In the lab, TlAgS (phase not stated) shows a formation enthalpy of -73.3 kJ/mol, or -0.253 eV/atom (298 K, EMF). At the r2SCAN+rVV10 level, TlAgS (P2₁3) shows an enthalpy of formation of -0.24 eV atom⁻¹.
At the DD-r2SCANH level, NaSi₂BO₆ (C2) shows a theoretical energy gap of 10.07 eV.
According to PBE, Hf₄ReCu₃ (Im3̄m) has a mass density of 13.16 g/cc, an E_hull (compound itself excluded from the hull) of 25 meV atom⁻¹, a crystal binding energy relative to isolated atoms of 5.70 eV atom⁻¹ and a total density of states (TDOS) at EF of 0.70 per eV per atom.
According to r2SCAN+rVV10, Zn2NCl (P-4m2) has a cell volume per atom of 15.9 A^3/atom.
According to r²SCAN, Sr2CoO2Cl2 (I4/mmm) has a mass density of 4.50 g/cc, an E_hull (compound itself excluded from the hull) of 0 meV atom⁻¹ and a crystal binding energy relative to isolated atoms of 4.82 eV atom⁻¹.
At the r2SCAN+rVV10 level, TlCr(SeO₄)₂ (P3̄) shows an enthalpy of formation of -1.15 eV atom⁻¹.
According to r2SCAN+rVV10, under hydrostatic pressure, NiPdPt₂S₄ (Cmmm) has a bulk modulus under hydrostatic pressure of 125 GPa.
According to r²SCAN, NaZr₂TiF₁₁ (C2/m) has a largest site-resolved magnetic moment of 1.31 μB, a magnetization of 0.00 T and an energy gain of the FM state over the most stable alternative spin configuration of -34 meV per magnetic atom.